First-principles data

Crystal & Symmetry & System & Method & Remark & Result \\
\hline
MoSiC$_2$ & R3m & neutral O interstitial defect, calculated in a cell of 28 atoms & DFT (PBEsol) & doubtful: the average over energy may be far from the value at the Fermi level itself, and can even change the other way & DOS near E$_F$ (about ±0.4 eV) 0.438 states/eV per atom \\
ordered Hf$_{1.5}$Zr$_{0.5}$VRe$_3$ & P3m1 & - & TPSS & - & DOS near E$_F$ (about ±0.4 eV) 0.756 states/eV per atom \\
NbScNa$_4$N$_4$ & P2/m & - & DFT (PBEsol) & - & DOS near E$_F$ (about ±0.4 eV) 0.342 states/eV per atom \\
WNbSe$_4$ & P$\bar{6}$m2 & neutral W vacancy, calculated in a cell of 24 atoms & GFN1-xTB (tight binding) & - & DOS near E$_F$ (about ±0.4 eV) 0.906 states/eV per atom \\
GaIn$_2$NAs$_2$ & P3m1 & neutral N antisite on the As site (next to 4 In), calculated in a cell of 24 atoms & DFT (PBEsol) & doubtful & DOS near E$_F$ (about ±0.4 eV) 0.109 states/eV per atom \\
NiCo$_3$H$_4$ & Pm$\bar{3}$m & - & DFT (r2SCAN) & - & DOS near E$_F$ (about ±0.4 eV) 0.533 states/eV per atom; spin polarisation in the vicinity of the Fermi level -62.84 %; highest spin magnetic moment among all atomic sites 1.438 μB \\
ordered Hf$_{0.5}$Zr$_{0.5}$C & R$\bar{3}$m & F-on-C substitution, site fraction 1/14 & DFT (LDA) & - & DOS near E$_F$ (about ±0.4 eV) 0.198 states/eV per atom \\
ordered PbGe$_{0.5}$Si$_{2.5}$ & Cmm2 & - & DFT (PBEsol) & - & DOS near E$_F$ (about ±0.4 eV) 0.096 states/eV per atom \\
Nb$_3$TiC$_2$N$_2$ & P3m1 & Hf-on-Nb substitution (site 5 of 6), 16.7% Hf-doped & DFT (PBE) & - & DOS near E$_F$ (about ±0.4 eV) 0.558 states/eV per atom \\
TiTa$_3$C$_4$ & Cmmm & - & DFT (r2SCAN) & - & DOS near E$_F$ (about ±0.4 eV) 0.296 states/eV per atom \\
Ni$_3$PtCo$_2$Si$_6$ & Pm & neutral Ni vacancy (site 2 of 3), calculated in a cell of 24 atoms & DFT (PBEsol) & - & DOS near E$_F$ (about ±0.4 eV) 0.321 states/eV per atom \\
Ge$_2$SbAuTe$_5$ & P3m1 & As-on-Te substitution (next to 6 Ge), site fraction 1/20 & optB88-vdW & - & DOS near E$_F$ (about ±0.4 eV) 0.506 states/eV per atom \\
WNbSe$_3$Te & P3m1 & vanadium-on-Nb substitution, site fraction 1/4 & DFT (r2SCAN) & - & DOS near E$_F$ (about ±0.4 eV) 0.252 states/eV per atom; spin polarisation in the vicinity of the Fermi level -28.37 %; total spin magnetic moment of the cell 3.607 μB; highest spin magnetic moment among all atomic sites 1.465 μB \\
CrVP$_2$Se$_8$ & P1 & neutral Cr antisite on the P site, calculated in a cell of 36 atoms & rVV10 & doubtful: it relaxed to a cell whose proportions differ from the given one's by over 8% & DOS near E$_F$ (about ±0.4 eV) 0.370 states/eV per atom; spin polarisation in the vicinity of the Fermi level 72.14 %; total spin magnetic moment of the cell 15.79 μB; highest spin magnetic moment among all atomic sites 2.734 μB \\
ZrTa4C5 & R-3m & W substituting for Ta (site 2 of 2), 25% W & DFT (PBE) & - & DOS near E$_F$ (about ±0.4 eV) 0.337 states/eV per atom \\
Co$_7$Mn & R$\bar{3}$m & - & DFT (PBEsol) & - & DOS near E$_F$ (about ±0.4 eV) 1.345 states/eV per atom; spin polarisation in the vicinity of the Fermi level -57.45 %; highest spin magnetic moment among all atomic sites 2.698 μB \\
Re$_7$B$_3$ & P6$_3$mc & S-on-B substitution, 16.7% S-doped & DFT (r2SCAN) & - & DOS near E$_F$ (about ±0.4 eV) 0.537 states/eV per atom \\
ordered VSSe$_{0.5}$Te$_{0.5}$ & P3m1 & Sc-on-vanadium substitution (next to 3 Se and 3 Te), 25% Sc-doped & DFT (LDA) & - & DOS near E$_F$ (about ±0.4 eV) 0.627 states/eV per atom; spin polarisation in the vicinity of the Fermi level -15.59 %; total spin magnetic moment of the cell 1.862 μB; highest spin magnetic moment among all atomic sites 0.814 μB \\
hcp Cd & P63/mmc & (10-10) surface, 10.2 Å film & PBE+D3 & - & DOS near E$_F$ (about ±0.4 eV) 0.357 states/eV per atom \\
Cu$_3$InO$_2$ & R$\bar{3}$m & neutral O vacancy, calculated in a cell of 24 atoms & DFT (PBEsol) & doubtful: the average over energy may be far from the value at the Fermi level itself, and can even change the other way & DOS near E$_F$ (about ±0.4 eV) 0.121 states/eV per atom \\
PdPtCd4Mg2 & Pmm2 & - & DFT (PBE) & - & DOS near E$_F$ (about ±0.4 eV) 0.376 states/eV per atom \\
NbSi3C4 & P3m1 & - & DFT (PBE) & - & DOS near E$_F$ (about ±0.4 eV) 0.312 states/eV per atom \\
TiNbB2 & Amm2 & Mg substituting for Ti, 1 in 7 & r2SCAN+D3(BJ) & - & DOS near E$_F$ (about ±0.4 eV) 0.365 states/eV per atom \\
tau-Co$_{23}$B$_6$ & - & Ni-on-Co substitution (next to 4 Co), site fraction 1/23 & DFT (PBE) & - & DOS near E$_F$ (about ±0.4 eV) 1.091 states/eV per atom; spin polarisation in the vicinity of the Fermi level -56.50 %; total spin magnetic moment of the cell 27.08 μB; highest spin magnetic moment among all atomic sites 1.887 μB \\
Mg$_4$P$_2$Se & P4/mmm & neutral P antisite on the Se site, calculated in a cell of 28 atoms & PBE+D3(BJ) & - & DOS near E$_F$ (about ±0.4 eV) 0.458 states/eV per atom \\
TiS$_2$ & P$\bar{3}$m1 & neutral Ti vacancy, calculated in a cell of 27 atoms & GFN1-xTB (tight binding) & doubtful: it relaxed to a cell whose proportions differ from the given one's by over 8% & DOS near E$_F$ (about ±0.4 eV) 0.633 states/eV per atom \\
Re2RuB2 & P4/mbm & W substituting for Re, 25% W & DFT (r2SCAN) & - & DOS near E$_F$ (about ±0.4 eV) 0.506 states/eV per atom \\
HfTiVMoO8 & P2 & - & DFT (r2SCAN) & - & DOS near E$_F$ (about ±0.4 eV) 0.385 states/eV per atom; spin polarisation in the vicinity of the Fermi level 95.06 %; highest spin magnetic moment among all atomic sites 1.591 μB \\
Al$_2$Zn & P$\bar{3}$m1 & -3% biaxial epitaxial strain on (0001), i.e. {111} referred to the cubic parent cell & DFT (PBE) & doubtful & DOS near E$_F$ (about ±0.4 eV) 0.327 states/eV per atom \\
Ni$_3$Mn$_3$AsP$_2$ & P$\bar{6}$ & Bi-on-P substitution (next to 6 Mn and 3 Ni), 25% Bi-doped & DFT (PBEsol) & - & DOS near E$_F$ (about ±0.4 eV) 0.722 states/eV per atom; spin polarisation in the vicinity of the Fermi level -42.79 %; total spin magnetic moment of the cell 14.42 μB; highest spin magnetic moment among all atomic sites 2.483 μB \\
B2 FeCo & - & Ga-on-Fe substitution, site fraction 1/16 & vdW-DF-cx & - & DOS near E$_F$ (about ±0.4 eV) 0.723 states/eV per atom; spin polarisation in the vicinity of the Fermi level -52.40 %; total spin magnetic moment of the cell 67.59 μB; highest spin magnetic moment among all atomic sites 2.716 μB \\
BaHfNi4Al6 & P6/mmm & Co substituting for Ni (site 1 of 2), 1 in 12 & DFT (PBEsol) & - & DOS near E$_F$ (about ±0.4 eV) 0.634 states/eV per atom; total spin magnetic moment of the cell 0.001 μB; highest spin magnetic moment among all atomic sites 0.000 μB; spin polarisation in the vicinity of the Fermi level -1.62 % \\